First-principles data

- CdMg3Se4(331) (space group P-43m, No. 215): r2SCAN+rVV10 surface energy γ 0.74 J/m2